Calculations on a lone rhodium adatom at a B step on Rh(111) whose edge has silicon in every second site with PBEsol (remark: the same calculation in r2SCAN+rVV10 missed its lab check on barriers; the added element's arrangement is assumed) yield a terrace hopping barrier, upper terrace of 0.188 eV, an activation energy for adatom hopping along the foot of the step of 1.041 eV, an Ea for step descent by hopping (initial state at the upper step edge) of 0.383 eV, an Ehrlich–Schwoebel barrier for hopping (step-descent saddle energy minus terrace saddle energy) of -0.390 eV, a step-descent barrier by exchange, from the upper step edge of 0.231 eV and a saddle-point energy for step descent by exchange relative to the terrace-diffusion saddle point of -0.543 eV.
With PBEsol, we obtain for an isolated Ru adatom at the B step of Ru(0001) (triangular microfacet) whose edge row has Cu in every third site (remark: the same calculation in r2SCAN+rVV10 missed its lab check on barriers; functionals disagree on its spin; the added element's arrangement is assumed) a terrace hopping barrier, upper terrace of 0.789 eV, an activation energy for adatom hopping along the foot of the step of 0.950 eV, an Ea for step descent by hopping (initial state at the upper step edge) of 0.819 eV, an Ehrlich–Schwoebel barrier for hopping (step-descent saddle energy minus terrace saddle energy) of 0.297 eV, a step-descent barrier by exchange, from the upper step edge of 0.318 eV and a saddle-point energy for step descent by exchange relative to the terrace-diffusion saddle point of -0.204 eV.
Calculations on a single Mo adatom at a close-packed Mo(110) step with Sn occupying half of the edge sites in alternation with r2SCAN+rVV10 (remark: this method missed its lab check on barriers; the adatom is metastable, as it's lower once it enters or rearranges the surface; the slab's magnetism may be an artefact; the added element's arrangement is assumed) yield a terrace hopping barrier, upper terrace of 0.609 eV, an activation energy for adatom hopping along the foot of the step of 0.809 eV, an Ea for step descent by hopping (initial state at the upper step edge) of 1.933 eV, an Ehrlich–Schwoebel barrier for hopping (step-descent saddle energy minus terrace saddle energy) of 2.078 eV, a step-descent barrier by exchange, from the upper step edge of 0.705 eV and a saddle-point energy for step descent by exchange relative to the terrace-diffusion saddle point of 0.850 eV.
Calculations on a single Pt adatom at a close-packed step of Cu(100) with PBEsol (remark: the same calculation in r2SCAN+rVV10 missed its lab check on barriers) yield a terrace hopping barrier, upper terrace of 1.026 eV, an activation energy for adatom hopping along the foot of the step of 0.513 eV, an Ea for step descent by hopping (initial state at the upper step edge) of 1.585 eV, an Ehrlich–Schwoebel barrier for hopping (step-descent saddle energy minus terrace saddle energy) of 0.544 eV, a step-descent barrier by exchange, from the upper step edge of 0.591 eV and a saddle-point energy for step descent by exchange relative to the terrace-diffusion saddle point of -0.450 eV.
Calculations on a single Ir adatom at a B-type step on Ir(111) with RPBE (remark: the same calculation in r2SCAN+rVV10 missed its lab check on barriers) yield a terrace hopping barrier, upper terrace of 0.373 eV, an activation energy for adatom hopping along the foot of the step of 0.879 eV, an Ea for step descent by hopping (initial state at the upper step edge) of 0.377 eV, an Ehrlich–Schwoebel barrier for hopping (step-descent saddle energy minus terrace saddle energy) of -0.274 eV, a step-descent barrier by exchange, from the upper step edge of 0.632 eV and a saddle-point energy for step descent by exchange relative to the terrace-diffusion saddle point of -0.019 eV.